Computed values

formula & space group & system & functional & remark & result \\
\hline
Hf3NbC4 & Pm-3m & - & rev-vdW-DF2 & - & N(E$_{F}$) 0.207 states/eV per atom \\
Ca2TiMnO6 & P4/mmm & - & WC & not the ground state & N(E$_{F}$) 0.081 states/eV per atom; spin polarisation of the electronic states near the Fermi level 97.65 %; highest spin moment of any atom 2.576 μB \\
alpha-Ta & - & - & DFT (PBEsol) & - & N(E$_{F}$) 1.272 states/eV per atom; average v$_{F}$ 6.361 10⁵ m/s \\
Al$_{2}$PAs & R-3m, No. 166 & - & revPBE+D3(BJ) & - & N(E$_{F}$) 0.292 states/eV per atom \\
Heusler MgNi2In & Fm-3m & +1.5% biaxial strain in the (001) plane & DFT (PBE) & - & N(E$_{F}$) 0.611 states/eV per atom; average v$_{F}$ 5.707 10⁵ m/s; strain energy E$_{s}$ 1.310 meV/atom; average in-plane stress (tensile positive) 1.075 GPa \\
VTaO$_{4}$ & Cmmm, No. 65 & - & r2SCAN meta-GGA & - & N(E$_{F}$) 0.326 states/eV per atom; spin polarisation of the electronic states near the Fermi level 100 %; highest spin moment of any atom 1.832 μB \\
SnFe$_{4}$Ti$_{2}$C & P4/mmm, No. 123 & at p = 10 GPa & DFT (PBEsol) & - & N(E$_{F}$) 0.192 states/eV per atom \\
MgSiP$_{2}$ & R-3m, No. 166 & - & DFT (PBEsol) & - & N(E$_{F}$) 0.389 states/eV per atom; average v$_{F}$ 8.231 10⁵ m/s; relative total energy (Pna21 phase taken as zero) 143.0 meV/atom \\
B$_{2}$NSb & P3m1, No. 156 & (0001) biaxial strain, ε$_{∥}$ = +2%, ε$_{⊥}$ = 0 & r2SCAN meta-GGA & - & N(E$_{F}$) 0.204 states/eV per atom \\
CSi$_{3}$ & P-4m2, No. 115 & under +2.25% shear between [100] and [001] & DFT (PBEsol) & - & N(E$_{F}$) 0.125 states/eV per atom \\
Ni2AgSn & Fm-3m & - & DFT (PBE) & - & N(E$_{F}$) 0.580 states/eV per atom; average v$_{F}$ 6.091 10⁵ m/s \\
InZnCuSb$_{2}$ & Pmmm, No. 47 & at p = 3 GPa & DFT-LDA & doubtful & N(E$_{F}$) 0.423 states/eV per atom \\